{"compound": "Br adsorbed on clean GaAs(110), coverage 17.7 nm⁻²", "system": "1.35 nm² surface cell", "method": "r2SCAN+rVV10", "remark": "a lower structure may exist; a rebuilt layer, which a real surface needn't reach; from a provisional projection", "mean ICOHP of the intact back bonds to As before the modification (lifted surface Ga bonded to 2 Br of the added atoms) [eV]": -4.64, "mean ICOHP of the intact back bonds to As after the modification (lifted surface Ga bonded to 2 Br of the added atoms) [eV]": -5.28}